First-principles data

- WVS4 (P-6m2), Cl dopant on a S site (next to 3 V), 1 out of 16: PBE+D3(BJ) mean density of states in a window of roughly ±0.4 eV centred on EF 0.323 states/eV per atom
- ordered Ga0.5Al0.5N, thin (11-20)-oriented layer, thickness of about 8 Å, with substitution of the outermost Ga by In: PBEsol electron affinity χ 4.01 eV
- (0 0 1)-oriented ordered W0.5Mo0.5 surface (Imma), 18.0 Å thick film: r2SCAN mean density of states in a window of roughly ±0.2 eV centred on EF 0.568 states/eV per atom
- (1 0 0)-oriented CoNi2Si6 surface (Immm), 7.5 Å thick film: LDA (remark: doubtful) mean density of states in a window of roughly ±0.2 eV centred on EF 0.238 states/eV per atom